Compound; Theory; E_b [eV]; Memory window [V]; log10 of the retention time in seconds; log₁₀ of the erasing time in s
threefold-coordinated oxygen vacancy adjacent to Sc in 4 nm HfO₂ on 3 nm SiO₂; VASP (PBEsol, Makov-Payne); 0.920; 4.01; 4.10; -2.64